Simulation summary

beta-carborundum, C antisite on the Si site neighboring B incorporated on the Si sublattice, lowest-energy configuration for each charge state | hybrid DFT (HSE06) (remark: not checked against measurements) | change in formation energy at a hydrostatic volume change of -1.5% (charge +1, Fermi level at the valence band top): -286 meV | change in formation energy at a hydrostatic volume change of +1.5% (charge +1, Fermi level at the valence band top): 271 meV | change in formation energy at -2% biaxial strain in the (001) plane in the most favourable orientation (charge +1, Fermi level at the valence band top): -639 meV | change in formation energy at +2% biaxial strain in the (001) plane in the most favourable orientation (charge +1, Fermi level at the valence band top): 518 meV | change in formation energy at -1% strain under uniaxial stress along [110] in the most favourable orientation (charge +1, Fermi level at the valence band top): -109 meV | change in formation energy at +1% strain under uniaxial stress along [110] in the most favourable orientation (charge +1, Fermi level at the valence band top): 79 meV
o-hafnium(IV) oxide [Pca21], Ta incorporated on the Hf sublattice neighboring Sc incorporated on the Hf sublattice, lowest-energy configuration for each charge state | hybrid DFT (HSE06) (remark: the supercell may bias an open shell's anisotropy; not checked against measurements) | change in formation energy at a hydrostatic volume change of -1.5% (charge +1, Fermi level at the valence band top): -58 meV | change in formation energy at a hydrostatic volume change of +1.5% (charge +1, Fermi level at the valence band top): 42 meV | change in formation energy at -2% biaxial strain in the (001) plane (charge +1, Fermi level at the valence band top): -163 meV | change in formation energy at +2% biaxial strain in the (001) plane (charge +1, Fermi level at the valence band top): 68 meV | change in formation energy at -1% strain under uniaxial stress along [100] (charge +1, Fermi level at the valence band top): -16 meV | change in formation energy at +1% strain under uniaxial stress along [100] (charge +1, Fermi level at the valence band top): 3 meV